At the LDA level, AlCo2Fe2 (0001) (R-3m) (slab thickness = 12.4 Å) shows a net magnetization of 1.49 Bohr magnetons per atom.
According to r2SCAN, Fe3V2Si (10-10) (P63/mmc) (slab thickness = 4.0 Å) (remark: doubtful) has a net magnetization of 0.99 Bohr magnetons per atom.
At the r2SCAN level, wolframite-type nickel(II) molybdate (001) (P2/c) (slab thickness = 9.7 Å) (remark: not the ground state) shows a net magnetization of 0.33 Bohr magnetons per atom.
According to LDA, SnPt2U (P63/mmc) has a net magnetization of 0.30 Bohr magnetons per atom.
At the vdW-DF2 level, Sn3Co2RuSc3 (10-10) (P-62m) (slab thickness = 19.2 Å) shows a net magnetization of 0.02 Bohr magnetons per atom.
At the PBEsol level, Al4Mn5Ta (P4/mmm) shows a net magnetization of 0.73 Bohr magnetons per atom.
At the PBEsol level, IrNiPd4 (Amm2) shows a net magnetization of 0.32 Bohr magnetons per atom.
According to r2SCAN, Co2CaBaO5 (P4/mmm) has a net magnetization of 0.74 Bohr magnetons per atom.
According to r2SCAN, AlB2-type chromium diboride (10-11) (P6/mmm) (slab thickness = 5.8 Å) has a net magnetization of 0.34 Bohr magnetons per atom.
At the r2SCAN+D3(BJ) level, a two-dimensional structure of MoMgF6 (C2/m) (number of layers: 1) shows a net magnetization of 0.25 Bohr magnetons per atom.
At the HSE06 level, Ni3Pt (10-10) (R-3m) (slab thickness = 4.5 Å) shows a net magnetization of 0.84 Bohr magnetons per atom.
At the HISS level, Co3Ta (100) (I4/mmm) (slab thickness = 3.6 Å) shows a net magnetization of 1.03 Bohr magnetons per atom.